First-principles data

formula; symmetry; case; theory; remark; result
Au2ScBO4; I-4; -; optPBE-vdW; -; density of states within about 0.2 eV of the Fermi level 0.256 states/eV per atom
PdAuSn4; P4/mmm, No. 123; -; mBEEF; -; density of states within about 0.2 eV of the Fermi level 0.378 states/eV per atom
WMoN; Imma, No. 74; -; HSEsol; -; density of states within about 0.2 eV of the Fermi level 0.384 states/eV per atom
AuCu; P2_13, No. 198; -; WC; -; density of states within about 0.2 eV of the Fermi level 0.356 states/eV per atom
PtCo3Si4; R3, No. 146; -; GGA-PBEsol; -; "density of states within about 0.2 eV of the Fermi level 0.438 states/eV per atom; shear modulus (Hill average) 88.20 GPa; Young's modulus (Hill average) 235.1 GPa; elastic constant C11 351.9 GPa; elastic constant C12 172.6 GPa; elastic constant C13 170.0 GPa"
RuAuBi2O6; R3, No. 146; -; WC; -; "density of states within about 0.2 eV of the Fermi level 0.487 states/eV per atom; spin polarisation near the Fermi level -4.31 %; largest spin moment on one atom 0.164 μB"
SnVAsO6; P312, No. 149; -; PBEsol+SOC; not the ground state; "density of states within about 0.2 eV of the Fermi level 0.463 states/eV per atom; largest spin moment on one atom 1.599 μB; largest orbital moment on one atom, in size 0.030 μB"
Ni2AuAg; Fm-3m, No. 225; -; r²SCAN; -; "density of states within about 0.2 eV of the Fermi level 1.090 states/eV per atom; mean Fermi velocity 2.509 10⁵ m/s; spin polarisation near the Fermi level -69.03 %; largest spin moment on one atom 0.421 μB"
ordered PtS1.5Te0.5; P3m1, No. 156; ε_biax = +3% in the (0001) plane; r²SCAN+D3(BJ); -; "density of states within about 0.2 eV of the Fermi level 0.234 states/eV per atom; energy relative to the unstrained cell 18.78 meV/atom; mean in-plane stress, positive in tension 5.082 GPa"
TiVMo2N2; Imm2, No. 44; -; LDA; -; density of states within about 0.2 eV of the Fermi level 0.528 states/eV per atom
Ta4Pd5Au; Cmmm, No. 65; -; GGA-PBEsol; -; "density of states within about 0.2 eV of the Fermi level 0.601 states/eV per atom; shear modulus (Hill average) 83.16 GPa; Young's modulus (Hill average) 220.9 GPa; Poisson's ratio (Hill average) 0.328; longitudinal speed of sound in a polycrystal 4.614 km/s; transverse speed of sound in a polycrystal 2.332 km/s"
Mo4Ni3; P6/mmm, No. 191; -; BLYP; -; density of states within about 0.2 eV of the Fermi level 1.139 states/eV per atom
CdCu6In; P-6m2; -; GGA-PBEsol; doubtful; density of states within about 0.2 eV of the Fermi level 0.314 states/eV per atom
Zn3Ge; Pm-3m; on the lattice of Cu3Ge; r²SCAN; -; "density of states within about 0.2 eV of the Fermi level 0.233 states/eV per atom; mean Fermi velocity 15.44 10⁵ m/s; Drude plasma energy (mean over directions) 11.17 eV; resistivity times mean free path, ρλ (mean over directions) 6.460 10⁻¹⁶ Ω m²"
Pt2Te; P63/mmc; -; WC; -; density of states within about 0.2 eV of the Fermi level 0.484 states/eV per atom
InAlBi2; Pmmn; on the lattice of InAlSb2; optB86b-vdW; -; density of states within about 0.2 eV of the Fermi level 0.393 states/eV per atom